Computed values

Task: estimate the RPBE result for Cl substituting for Ni at the Σ5 (310)[001] symmetric tilt grain boundary in NiAl with the CsCl structure (1 solute atom per 0.78 nm²) (remark: not checked against measurements; the solute relaxes over 1 Å off that site).
Answer: lowest segregation energy, referenced to a substitutional site in bulk NiAl (negative values favour segregation) -1.64 eV